Simulation summary

Formula	Space group	Theory	Volume [Å³/atom]
LiLaBiSb	P4/nmm	r²SCAN+rVV10	27